First-principles data

4H-SiC, complex of a C-on-Si antisite and B incorporated on the Si sublattice, 4H polytype, charge 0, C1 symmetry, atom: the defect's C, with 4 C as neighbours; r2SCAN (remark: further local modes may be missing); single-atom spring constant k_max along the stiffest direction with all other atoms clamped 26.3 eV/Å²; middle eigenvalue of the on-site force-constant matrix with all other atoms held fixed 20.9 eV/Å²; on-site force constant along the softest direction (all other atoms fixed) 17.4 eV/Å²
wurtzite GaN (P63mc), As on N's site next to F on N's site, charge +2, Cs symmetry, atom: the defect's F, with 4 Ga as neighbours; r2SCAN; single-atom spring constant k_max along the stiffest direction with all other atoms clamped 5.21 eV/Å²; middle eigenvalue of the on-site force-constant matrix with all other atoms held fixed 3.70 eV/Å²; on-site force constant along the softest direction (all other atoms fixed) 2.83 eV/Å²
GaAs, complex of Sn incorporated on the Ga sublattice and N incorporated on the As sublattice, charge 0, C3v symmetry, atom: the defect's N, with 3 Ga and 1 Sn as neighbours; r2SCAN; single-atom spring constant k_max along the stiffest direction with all other atoms clamped 10.9 eV/Å²; middle eigenvalue of the on-site force-constant matrix with all other atoms held fixed 10.8 eV/Å²; on-site force constant along the softest direction (all other atoms fixed) 3.78 eV/Å²